Task: estimate the revPBE+D3(BJ) result for InGaN2 (P3m1) (-1.5% biaxial strain in the (11-20) plane).
Answer: mean electron mass 0.06 electron masses